DFT results

Q: What does Meep, on r2SCAN+rVV10 give for rhombohedral Sb4Te2Se (space group R-3m)?
A: The extinction ratio of the wire-grid polarizer at 248 nm is 14.8 dB and the transmittance of the wire-grid polarizer at 248 nm is 44 %.